* monoclinic HfO2 (P21/c), Si on Hf's site next to interstitial N, charge -1, at a 4-fold site of O, C1 symmetry, local vibrational mode: the 3rd highest of 4, mainly a stretch of O-Si: r²SCAN fraction of the mode's kinetic energy on an O atom 1.65 Å from the defect's Si (larger fraction of 2 such atoms) 0.44, mode kinetic energy fraction on O at 1.65 Å from the defect Si atom (lower value of 2 such neighbors) 0.24, kinetic energy distribution (KED) fraction for the Si atom in the defect 0.15, fraction of the mode's kinetic energy on one O atom 1.69 Å from the defect Si atom 0.08